DFT results

DFT-PBEsol predicts that the band of the antisymmetric deformation of CH3 bonded to C (mixed with the bend of CH bonded to two C and Ru; 3 modes per cell) at the reacting site before the step O-H* + O-Ru(EtCp)* → (O)2Ru* + EtCpH (earlier: Ru(EtCp)(dmpd) binds at O-H and loses dmpd as Hdmpd; dmpd = 2,4-dimethylpentadienyl) on amorphous SiO2 with 4.1 OH/nm² (1.5 nm² surface cell) (remark: not checked against measurements; one small patch, and a learned potential made the glass) has an out-of-plane IR intensity per cell of 1.1 km/mol. r²SCAN+rVV10 gives the band of the rock of CH3 bonded to C (mixed with the rock of CH3 bonded to N; rock of CH2 bonded to C and N; the 2nd highest in wavenumber of 3 such; 3 modes per cell) at the reacting site after the step Hf(NEtMe)4 → Hf(NEtMe)3* + NEtMe* on bare β-Si3N4(0001) (1.5 nm² cell) (remark: not checked against measurements; the product may have lower forms) an out-of-plane IR intensity per cell of 2.0 km/mol. rev-vdW-DF2 predicts that the band of the antisymmetric deformation of GeH3 bonded to Ge (4 modes per cell) at the reacting site after the step Ge2H6(g) → GeH3* + GeH3* (at two bonded surface atoms (bare Ge and bare Ge)) on Si(110) surface with all other sites capped by H (1.3 nm² surface cell) (remark: not checked against measurements; the product may have lower forms) has an out-of-plane IR intensity per cell of 3.2 km/mol.